Within rev-vdW-DF2, an ordered monolayer of the amine C8H19N (R-NH2 → RNH2*, R = octyl) on bare CoSi2(111), ending in a Si-Co-Si trilayer (5.47 molecules per nm², 2 per cell) (remark: not checked against measurements; not every molecule is bonded to the surface) is found to have a reaction energy per molecule (from the uncoated surface and the gas, negative if favourable) of -0.90 eV and a reaction energy per area (from the uncoated surface and the gas, negative if favourable) of -4.9 eV/nm².

An ordered monolayer of the carboxylic acid C5H10O2 (R-COOH → RCOO* + ½ H2, R = butyl) on adsorbate-free Ir(111) surface (3.93 molecules per nm², 1 per cell) was studied in BEEF-vdW on rev-vdW-DF2 geometries (remark: not checked against measurements; a thicker slab probably binds a little more strongly), where its reaction energy per molecule (from the uncoated surface and the gas, negative if favourable) equals -0.70 eV.

Within rev-vdW-DF2, an ordered monolayer of the amine C10H6F17N (R-NH2 → RNH2*, R = 1H,1H,2H,2H-perfluorodecyl) on clean rutile SnO2 (110) surface (1.86 molecules per nm², 2 per cell) (remark: not checked against measurements; sensitive to the slab's thickness) is found to have a reaction energy per molecule (from the uncoated surface and the gas, negative if favourable) of -2.55 eV and a reaction energy per area (from the uncoated surface and the gas, negative if favourable) of -4.8 eV/nm².

Within BEEF-vdW on rev-vdW-DF2 geometries, an ordered monolayer of C6H6O (R-OH → RO* + H*, R = phenyl, H* on a surface anion) on bare GaN(10-10) (4.06 molecules per nm², 2 per cell) (remark: not checked against measurements) is found to have a reaction energy per molecule (from the uncoated surface and the gas, negative if favourable) of -2.44 eV.

Within BEEF-vdW on rev-vdW-DF2 geometries, an ordered monolayer of the thiol C7H8S (R-SH → RS* + H*, R = benzyl, H* on a surface anion) on clean rutile TiO2 (110) surface (5.23 molecules per nm², 2 per cell) (remark: not checked against measurements; sensitive to the slab's thickness; not every molecule is bonded to the surface; protons moved, so the layer isn't quite the equation's product) is found to have a reaction energy per molecule (from the uncoated surface and the gas, negative if favourable) of -0.50 eV.

Within r2SCAN+rVV10 on rev-vdW-DF2 geometries, an ordered monolayer of the alkyne C12H5F17 (R-C≡CH → RCC* + ½ H2, R = 1H,1H,2H,2H-perfluorodecyl) on adsorbate-free Ni(111) surface (2.4 molecules per nm², 1 per cell) (remark: not checked against measurements) is found to have a reaction energy per molecule (from the uncoated surface and the gas, negative if favourable) of -2.79 eV and a work function of the uncoated surface of 5.01 eV.

An ordered monolayer of the aminosilane C15H36N2Si (O-H* + R-SiMe2(NMe2) → O-SiMe2R* + HNMe2, R = 11-aminoundecyl) on (0001) face of α-quartz (SiO2) carrying 9.7 geminal silanol groups per square nanometre (3.25 molecules per nm², 2 per cell) was studied in BEEF-vdW on rev-vdW-DF2 geometries (remark: not checked against measurements), where its reaction energy per molecule (from the uncoated surface and the gas, negative if favourable) equals -0.50 eV.

Within rev-vdW-DF2, an ordered monolayer of the phosphonic acid C8H19O3P (R-PO(OH)2 → RPO3H* + H*, R = octyl, H* on a surface anion) on bare tetragonal SrTiO3(001), SrO-ended (4.95 molecules per nm², 3 per cell) (remark: not checked against measurements) is found to have a reaction energy per molecule (from the uncoated surface and the gas, negative if favourable) of -3.26 eV and a reaction energy per area (from the uncoated surface and the gas, negative if favourable) of -16.1 eV/nm².

Within r2SCAN+rVV10 on rev-vdW-DF2 geometries, an ordered monolayer of the sulfonic acid C12H26O3S (R-SO3H → RSO3* + H*, R = dodecyl, H* on a surface anion) on bare α-Al2O3(1-102) (4.11 molecules per nm², 1 per cell) (remark: not checked against measurements) is found to have a reaction energy per molecule (from the uncoated surface and the gas, negative if favourable) of -4.58 eV.

Within r2SCAN+rVV10 on rev-vdW-DF2 geometries, an ordered monolayer of the thiol C2H6S (R-SH → RS* + ½ H2, R = ethyl) on bare Rh(111) (4.6 molecules per nm², 2 per cell) (remark: not checked against measurements) is found to have a reaction energy per molecule (from the uncoated surface and the gas, negative if favourable) of -2.19 eV and a work function of the uncoated surface of 5.25 eV.

Within rev-vdW-DF2, an ordered monolayer of the phosphonic acid C12H24F3O3P (R-PO(OH)2 → RPO3H* + ½ H2, R = 12,12,12-trifluorododecyl) on adsorbate-free Cu(100) surface (3.16 molecules per nm², 1 per cell) (remark: not checked against measurements) is found to have a reaction energy per molecule (from the uncoated surface and the gas, negative if favourable) of -2.48 eV, a reaction energy per area (from the uncoated surface and the gas, negative if favourable) of -7.8 eV/nm² and a work function of the uncoated surface of 4.81 eV.

Within optB88-vdW on rev-vdW-DF2 geometries, an ordered monolayer of the phosphonic acid C8H19O3P (R-PO(OH)2 → RPO3H* + H*, R = octyl, H* on a surface anion) on bare (001)-oriented monoclinic ZrO2 surface (3.73 molecules per nm², 1 per cell) (remark: not checked against measurements; the surface may rebuild to a lower form) is found to have a reaction energy per molecule (from the uncoated surface and the gas, negative if favourable) of -4.22 eV.

Within r2SCAN+rVV10 on rev-vdW-DF2 geometries, an ordered monolayer of the alkene C9H10 (Si-H* + R-CH=CH2 → Si-CH2CH2R*, R = benzyl) on dimerized Si(100)-(2×1) with each dimer atom's dangling bond saturated by one H (3.38 molecules per nm², 2 per cell) (remark: not checked against measurements) is found to have a reaction energy per molecule (from the uncoated surface and the gas, negative if favourable) of -1.90 eV.

An ordered monolayer of the amine C10H6F17N (R-NH2 → RNH2*, R = 1H,1H,2H,2H-perfluorodecyl) on adsorbate-free Pd(111) surface (3.05 molecules per nm², 1 per cell) was studied in r2SCAN+rVV10 on rev-vdW-DF2 geometries (remark: not checked against measurements; r2SCAN+rVV10's magnetism here may be an artefact), where its reaction energy per molecule (from the uncoated surface and the gas, negative if favourable) equals -2.06 eV and its work function of the uncoated surface equals 5.34 eV.

Within rev-vdW-DF2, an ordered monolayer of the thiol C2H6S (R-SH → RS* + ½ H2, R = ethyl) on adsorbate-free Pt(111) surface (5 molecules per nm², 1 per cell) (remark: not checked against measurements) is found to have a reaction energy per molecule (from the uncoated surface and the gas, negative if favourable) of -1.57 eV, a reaction energy per area (from the uncoated surface and the gas, negative if favourable) of -7.9 eV/nm² and a work function of the uncoated surface of 5.99 eV.

Within rev-vdW-DF2, an ordered monolayer of the carboxylic acid C5H10O2 (R-COOH → RCOO* + ½ H2, R = butyl) on adsorbate-free Nb(110) surface (4.34 molecules per nm², 1 per cell) (remark: not checked against measurements; a carboxylate has bent over, and binds through its carbon too) is found to have a reaction energy per molecule (from the uncoated surface and the gas, negative if favourable) of -3.41 eV and a reaction energy per area (from the uncoated surface and the gas, negative if favourable) of -14.8 eV/nm².

Within rev-vdW-DF2, an ordered monolayer of the thiol C11H25NS (R-SH → RS* + ½ H2, R = 11-aminoundecyl) on adsorbate-free Ag(111) surface (4.63 molecules per nm², 1 per cell) (remark: not checked against measurements; without the metal adatoms that real thiolates bind) is found to have a reaction energy per molecule (from the uncoated surface and the gas, negative if favourable) of -1.67 eV and a reaction energy per area (from the uncoated surface and the gas, negative if favourable) of -7.7 eV/nm².

Within r2SCAN+rVV10 on rev-vdW-DF2 geometries, an ordered monolayer of the phosphonic acid C18H39O3P (R-PO(OH)2 → RPO3H* + ½ H2, R = octadecyl) on pristine NiAl(110) (3.46 molecules per nm², 2 per cell) (remark: not checked against measurements) is found to have a reaction energy per molecule (from the uncoated surface and the gas, negative if favourable) of -3.67 eV and a work function of the uncoated surface of 4.88 eV.

Within r2SCAN+rVV10 on rev-vdW-DF2 geometries, an ordered monolayer of the phosphonic acid C4H11O3P (R-PO(OH)2 → RPO3* + H2, R = butyl) on bare Ta(110) (5.21 molecules per nm², 2 per cell) (remark: not checked against measurements) is found to have a reaction energy per molecule (from the uncoated surface and the gas, negative if favourable) of -4.20 eV and a work function of the uncoated surface of 5.02 eV.

Within BEEF-vdW on rev-vdW-DF2 geometries, an ordered monolayer of the thiol C4H10S (R-SH → RS* + ½ H2, R = butyl) on adsorbate-free Al(111) surface (4.15 molecules per nm², 2 per cell) (remark: not checked against measurements; a thicker slab binds a little more weakly) is found to have a reaction energy per molecule (from the uncoated surface and the gas, negative if favourable) of -1.25 eV.

Within rev-vdW-DF2, an ordered monolayer of the carboxylic acid C12H22O2 (R-COOH → RCOO* + H*, R = undec-10-enyl, H* on a surface anion) on bare wurtzite ZnO(10-10) (2.98 molecules per nm², 1 per cell) (remark: not checked against measurements) is found to have a reaction energy per molecule (from the uncoated surface and the gas, negative if favourable) of -3.08 eV and a reaction energy per area (from the uncoated surface and the gas, negative if favourable) of -9.2 eV/nm².

An ordered monolayer of the carboxylic acid C19H38O2 (R-COOH → RCOO* + ½ H2, R = octadecyl) on bare WC(0001), ending in W (5.47 molecules per nm², 2 per cell) was studied in BEEF-vdW on rev-vdW-DF2 geometries (remark: not checked against measurements; a carboxylate has bent over, and binds through its carbon too), where its reaction energy per molecule (from the uncoated surface and the gas, negative if favourable) equals -2.35 eV.

An ordered monolayer of the amine C12H27N (R-NH2 → RNH2*, R = dodecyl) on pristine RuO2(110) (5.1 molecules per nm², 2 per cell) was studied in rev-vdW-DF2 (remark: not checked against measurements; r2SCAN+rVV10's magnetism here may be an artefact; not every molecule is bonded to the surface; without spin, though the layer may be magnetic), where its reaction energy per molecule (from the uncoated surface and the gas, negative if favourable) equals -2.28 eV and its reaction energy per area (from the uncoated surface and the gas, negative if favourable) equals -11.6 eV/nm².

Within optB88-vdW on rev-vdW-DF2 geometries, an ordered monolayer of the phosphonic acid C7H9O3P (R-PO(OH)2 → RPO3H* + ½ H2, R = benzyl) on adsorbate-free Au(111) surface (4.58 molecules per nm², 2 per cell) (remark: not checked against measurements; without the herringbone reconstruction) is found to have a reaction energy per molecule (from the uncoated surface and the gas, negative if favourable) of -1.02 eV.